The reaction SiH3CH3(g) + H* → SiH2CH3* + H2(g) (exchange with a surface group; the two bonds swap partners) at a surface Ge atom on Ge(001)-(2×1):H (2.56 nm² cell) was studied in transition-state theory on ωB97M-V//r²SCAN+rVV10 (remark: not checked against measurements), where its log10 of the rate of crossing the barrier in s⁻¹ (from the gas at 1 Torr, per free site, 300 °C) equals -18.1, its log10 of the rate of crossing the barrier in s⁻¹ (from the gas at 1 Torr, per free site, 400 °C) equals -15.0, its log10 of the rate of crossing the barrier in s⁻¹ (from the gas at 1 Torr, per free site, 500 °C) equals -12.6, its log10 of the rate constant of crossing the barrier in s⁻¹ (from the adsorbed state, 300 °C) equals -10.3, its log10 of the rate constant of crossing the barrier in s⁻¹ (from the adsorbed state, 400 °C) equals -6.8 and its log10 of the rate constant of crossing the barrier in s⁻¹ (from the adsorbed state, 500 °C) equals -4.3.

The etch step F2(g) → F (on its neighbour Si) + F (on the site's own Si), with the surface's Si-Si and Si-Si (the named bond) parted, and Si-Cl formed (the first reaction of F2 near the Si-Si back bond of (*Si)2SiCl2; once the site has reacted with 1 Cl2) on Si(111) with one Cl bonded to every outermost Si atom (1.15 nm² cell) was studied in transition-state theory on HSE06-D3(BJ)//r²SCAN+rVV10 (remark: r2SCAN+rVV10 missed its lab check on barriers; a structure isn't fully relaxed; an adsorbed atom starts beneath the surface; another bond may react more easily; includes the strain of a crowded layer), where its log10 of the rate of crossing the barrier in s⁻¹ (from the gas at 1 Torr, per free site, 25 °C) equals -9.5, its log10 of the rate of crossing the barrier in s⁻¹ (from the gas at 1 Torr, per free site, 250 °C) equals -3.9 and its log10 of the rate of crossing the barrier in s⁻¹ (from the gas at 1 Torr, per free site, 600 °C) equals -0.7.

The reaction SiH2Cl2(g) + H* → SiH2Cl* + HCl(g) (exchange with a surface group; the two bonds swap partners) at a surface Si atom on H-covered 3C-SiC(001)-2×1 (1.52 nm² cell) was studied in transition-state theory on r²SCAN+rVV10 (remark: not checked against measurements), where its log10 of the rate of crossing the barrier in s⁻¹ (from the gas at 1 Torr, per free site, 1100 °C) equals -6.1, its log10 of the rate of crossing the barrier in s⁻¹ (from the gas at 1 Torr, per free site, 1350 °C) equals -4.7 and its log10 of the rate of crossing the barrier in s⁻¹ (from the gas at 1 Torr, per free site, 1600 °C) equals -3.6.

The etch step F2(g) → F (on a further Ge) + F (on a further Si), with the surface's Si-Ge and Ge-F parted, and Ge-F formed (the first reaction of F2 near the Si-Si back bond of (*Si)SiF3; once the site has reacted with 2 F2) on Si0.5Ge0.5(100)-(2×1), with one F on each dimer atom (near the site: one Si atom starts bonded to Si at 2.34, Si at 2.36, Si at 2.38, Ge at 2.40 Å, 1.22 nm² cell) was studied in transition-state theory on HSE06-D3(BJ)//r²SCAN+rVV10 (remark: r2SCAN+rVV10 missed its lab check on barriers; another bond may react more easily; one random arrangement of the alloy; the saddle may be that of another motion), where its log10 of the rate of crossing the barrier in s⁻¹ (from the gas at 1 Torr, per free site, 25 °C) equals 1.7, its log10 of the rate of crossing the barrier in s⁻¹ (from the gas at 1 Torr, per free site, 250 °C) equals 2.3 and its log10 of the rate of crossing the barrier in s⁻¹ (from the gas at 1 Torr, per free site, 600 °C) equals 2.8.